DFT results

- reaction Ir(hfac)(CO)2* → Ir(hfac)(CO)* + CO* on Ir(111) precovered with 11.2 Al per nm², 1.61 nm² cell, hfac: hexafluoroacetylacetonate: harmonic transition-state theory on r2SCAN+rVV10//rev-vdW-DF2 (remark: the same calculation in rev-vdW-DF2 missed its lab check on clean surfaces' barriers; the surface itself rearranges; it may split as it lands; the search may have missed a lower arrangement of the layer; may be too fast, as any rise to the separated fragments isn't counted) log10 kf(200 °C) in s⁻¹ 2.6, log10 kf(300 °C) in s⁻¹ 4.3, log10 kf(400 °C) in s⁻¹ 5.5
- MoSi2 in I4/mmm, Co at an interstitial site (Co_i): PBEsol on r2SCAN geometries (remark: not checked against measurements; may not be converged with the cell's size) solution energy of Co relative to bulk Co 2.10 eV
- amorphous In-Ga oxide (In:Ga = 2:1), Ga atom (with a share of the trapped electrons; neighbours O at 1.85, 1.88 and 1.90 Å; nearest metal In at 2.62 Å; 2.1 Å from the defect) at an O vacancy holding one H (charge -1; as H on metal; the missing O was bonded to 1 In and 2 Ga; nearest metals In at 1.5 Å, Ga at 2.1 Å, Ga at 2.1 Å, In at 3.2 Å and Ga at 3.4 Å): r2SCAN (remark: a learned potential made the glass; the structure isn't a minimum in HSE06; it may ionize in a larger cell; metals trap two of the electrons, and in HSE06 such forms are almost never as stable as charge +1) ns(defect) − ns(no defect) within the same atom's sphere 0.09
- short-circuited W(110)/Hf0.5Zr0.5O2(001)/W(110) capacitor with a polar Pca2_1 film, 8 cation planes thick, ordered alloy, bcc W strained to fit the film, abrupt single-domain model, polarization counted from cubic fluorite, with 1 O removed for each outermost cation at its top interface, at the bottom electrode: TASK on r2SCAN+rVV10 geometries (remark: the same calculation in r2SCAN+rVV10 missed its lab check; includes any change in the interface's bonding) change in electron Schottky barrier height on polarization reversal (P away from minus toward the electrode) -0.79 eV
- adsorbate-free Cu(110) surface, ordered monolayer of the thiol C18H38S (R-SH → RS* + ½ H2, R = octadecyl), molecules packed at 3.72 per nm², 1 to a cell: rev-vdW-DF2 (remark: this kind of calculation missed its lab check; without the metal adatoms that real thiolates bind) monolayer height, measured from the uncoated surface's highest atom to the molecules' highest atom with H omitted 17.0 angstrom
- Zr in P63/mmc, C_i diffusion, direction of minimum diffusion coefficient: [001]: PBEsol + harmonic transition-state theory on rescaled r2SCAN geometries and vibrations (remark: the same calculation in r2SCAN missed its lab check on diffusivities) log₁₀[D(100 °C)/(m² s⁻¹)] -35.9, log₁₀[D(400 °C)/(m² s⁻¹)] -22.5, log₁₀[D(800 °C)/(m² s⁻¹)] -16.2, diffusion activation energy Q (from the slope of the Arrhenius plot at 400 °C) 2.23 eV, log10 of the diffusion pre-exponential factor D0 (m²/s) at 400 °C -5.8
- interstitial O in amorphous In2O3, at a site where it rests at charge 0 as a peroxide ion, with O bonded to In at 2.17 Å, In at 2.46 Å, In at 2.46 Å, and O bonded to In at 2.12 Å, In at 2.22 Å, Fermi level at the conduction band minimum, against ½O2: HSE06 (remark: a learned potential made the glass; not checked against measurements, and a related check on crystals missed; a single hole may be bound too weakly; one site in one model; may include the glass's own relaxation) charged-state formation energy (q = -1) 0.46 eV
- TaSi2 in P6222, Ga atom occupying a Si lattice site (Ga_Si): r2SCAN partial charge on gallium from Bader analysis -0.16 e, Ga magnetic moment 0 μB, Ω_rel 2.8 Å3, shortest gallium-silicon distance 2.57 angstrom, shortest gallium-tantalum distance 2.64 angstrom